First-principles data

- alpha-GaN, Ca on the Ga site, charge +1, spin 1, about Cs symmetry, nucleus: Ga with 4 N at 1.94 to 1.95 Å, 4.68 Å from the atom with the most spin, mean of 2 alike: PBEsol on HSE06 geometries (remark: the sign means little, as η is near 1) ⁶⁹Ga quadrupole coupling constant 2.43 MHz